DFT results

compound	space group	system	functional	specific surface energy [J/m²]
ScGaN2	P3m1	(11-20) slab, film thickness 10.2 Å	MACE-MPA-0+D3(BJ) (machine-learned potential)	1.6
Zr3NbC4	R-3m	(11-20) slab, film thickness 8.2 Å	PBE	3.1